Calculated properties

single gas-phase pair of neutral F and Cd atoms, vs. Ecm, classical scattering on the repulsive part of V(r), lowest state found | scalar-relativistic r2SCAN (remark: not checked against measurements) | momentum-transfer cross section (at 100 eV): 3.11 Å² | momentum-transfer cross section (at 300 eV): 1.83 Å² | momentum-transfer cross section (at 1000 eV): 0.917 Å² | momentum-transfer cross section (at 3000 eV): 0.425 Å²
an isolated pair of neutral Co and In atoms, lowest electronic state found, classical scattering by the repulsive part of the potential, by centre-of-mass energy | scalar-relativistic LDA (remark: not checked against measurements) | momentum-transfer cross section (at 100 eV): 4.27 Å² | momentum-transfer cross section (at 300 eV): 2.69 Å² | momentum-transfer cross section (at 1000 eV): 1.44 Å² | momentum-transfer cross section (at 3000 eV): 0.779 Å²
single gas-phase pair of neutral Cr and Ni atoms, vs. Ecm, classical scattering on the repulsive part of V(r), lowest state found | scalar-relativistic ωB97M-V (remark: not checked against measurements) | momentum-transfer cross section (at 100 eV): 3.04 Å² | momentum-transfer cross section (at 300 eV): 1.89 Å² | momentum-transfer cross section (at 1000 eV): 1.02 Å² | momentum-transfer cross section (at 3000 eV): 0.541 Å²
an isolated pair of neutral He and Be atoms, lowest electronic state found, classical scattering by the repulsive part of the potential, by centre-of-mass energy | scalar-relativistic ωB97M-V (remark: not checked against measurements) | momentum-transfer cross section (at 100 eV): 0.543 Å² | momentum-transfer cross section (at 300 eV): 0.187 Å² | momentum-transfer cross section (at 1000 eV): 0.0421 Å²
an isolated pair of neutral Al and Ti atoms, lowest electronic state found, classical scattering by the repulsive part of the potential, by centre-of-mass energy | scalar-relativistic PBE0 (remark: not checked against measurements) | momentum-transfer cross section (at 100 eV): 3.16 Å² | momentum-transfer cross section (at 300 eV): 1.75 Å² | momentum-transfer cross section (at 1000 eV): 0.765 Å² | momentum-transfer cross section (at 3000 eV): 0.340 Å²
single gas-phase pair of neutral Si and Ni atoms, vs. Ecm, classical scattering on the repulsive part of V(r), lowest state found | scalar-relativistic LDA (remark: not checked against measurements) | momentum-transfer cross section (at 100 eV): 2.76 Å² | momentum-transfer cross section (at 300 eV): 1.72 Å² | momentum-transfer cross section (at 1000 eV): 0.858 Å² | momentum-transfer cross section (at 3000 eV): 0.398 Å²
single gas-phase pair of neutral F and Al atoms, vs. Ecm, classical scattering on the repulsive part of V(r), lowest state found | scalar-relativistic LDA (remark: not checked against measurements) | momentum-transfer cross section (at 100 eV): 2.08 Å² | momentum-transfer cross section (at 300 eV): 1.09 Å² | momentum-transfer cross section (at 1000 eV): 0.451 Å² | momentum-transfer cross section (at 3000 eV): 0.180 Å²
single gas-phase pair of neutral Be and Ga atoms, vs. Ecm, classical scattering on the repulsive part of V(r), lowest state found | scalar-relativistic ωB97M-V (remark: not checked against measurements) | momentum-transfer cross section (at 100 eV): 1.88 Å² | momentum-transfer cross section (at 300 eV): 0.981 Å² | momentum-transfer cross section (at 1000 eV): 0.410 Å² | momentum-transfer cross section (at 3000 eV): 0.160 Å²
single gas-phase pair of neutral La and Bi atoms, vs. Ecm, classical scattering on the repulsive part of V(r), lowest state found | scalar-relativistic Hartree-Fock (remark: not checked against measurements) | momentum-transfer cross section (at 100 eV): 6.88 Å² | momentum-transfer cross section (at 300 eV): 4.29 Å² | momentum-transfer cross section (at 1000 eV): 2.42 Å² | momentum-transfer cross section (at 3000 eV): 1.34 Å²
single gas-phase pair of neutral Cu and Pd atoms, vs. Ecm, classical scattering on the repulsive part of V(r), lowest state found | scalar-relativistic LDA (remark: not checked against measurements) | momentum-transfer cross section (at 100 eV): 4.05 Å² | momentum-transfer cross section (at 300 eV): 2.57 Å² | momentum-transfer cross section (at 1000 eV): 1.42 Å² | momentum-transfer cross section (at 3000 eV): 0.778 Å²
single gas-phase pair of neutral B and Cd atoms, vs. Ecm, classical scattering on the repulsive part of V(r), lowest state found | scalar-relativistic ωB97M-V (remark: not checked against measurements) | momentum-transfer cross section (at 100 eV): 2.48 Å² | momentum-transfer cross section (at 300 eV): 1.42 Å² | momentum-transfer cross section (at 1000 eV): 0.659 Å² | momentum-transfer cross section (at 3000 eV): 0.281 Å²
single gas-phase pair of neutral Co and Hf atoms, vs. Ecm, classical scattering on the repulsive part of V(r), lowest state found | scalar-relativistic MP2 (remark: not checked against measurements; less sure, as one determinant describes the pair poorly; far from CCSD(T), as second order isn't enough) | momentum-transfer cross section (at 100 eV): 3.77 Å² | momentum-transfer cross section (at 300 eV): 2.55 Å²
single gas-phase pair of neutral P and Rb atoms, vs. Ecm, classical scattering on the repulsive part of V(r), lowest state found | scalar-relativistic CCSD(T) (remark: not checked against measurements) | momentum-transfer cross section (at 100 eV): 4.03 Å² | momentum-transfer cross section (at 300 eV): 2.32 Å² | momentum-transfer cross section (at 1000 eV): 1.09 Å² | momentum-transfer cross section (at 3000 eV): 0.514 Å²
single gas-phase pair of neutral Rb and W atoms, vs. Ecm, classical scattering on the repulsive part of V(r), lowest state found | scalar-relativistic r2SCAN (remark: not checked against measurements) | momentum-transfer cross section (at 100 eV): 5.11 Å² | momentum-transfer cross section (at 300 eV): 3.25 Å² | momentum-transfer cross section (at 1000 eV): 1.83 Å² | momentum-transfer cross section (at 3000 eV): 1.01 Å²
single gas-phase pair of neutral Pd and La atoms, vs. Ecm, classical scattering on the repulsive part of V(r), lowest state found | scalar-relativistic Hartree-Fock (remark: not checked against measurements) | momentum-transfer cross section (at 100 eV): 5.18 Å² | momentum-transfer cross section (at 300 eV): 3.48 Å² | momentum-transfer cross section (at 1000 eV): 2.03 Å² | momentum-transfer cross section (at 3000 eV): 1.10 Å²
single gas-phase pair of neutral In and Xe atoms, vs. Ecm, classical scattering on the repulsive part of V(r), lowest state found | scalar-relativistic PBE0 (remark: not checked against measurements) | momentum-transfer cross section (at 100 eV): 5.88 Å² | momentum-transfer cross section (at 300 eV): 3.71 Å² | momentum-transfer cross section (at 1000 eV): 2.11 Å² | momentum-transfer cross section (at 3000 eV): 1.13 Å²